4H-SiC in P63mc, N on C's site next to Si on C's site, 4H polytype, charge 0, spin 1/2, on the hexagonal site of C and the quasi-cubic site of C, about Cs symmetry, nucleus: C with 4 Si at 1.87 to 1.91 Å, 3.53 Å from the atom with the most spin, mean of 2 alike by HSE06 (remark: this charge is never the stable one) => principal ¹³C hyperfine value (smallest in size) 19.2 MHz, principal ¹³C hyperfine value (middle in size) 19.6 MHz, principal ¹³C hyperfine value (largest in size) 20.1 MHz, core-polarization part of the isotropic ¹³C hyperfine coupling 0.81 MHz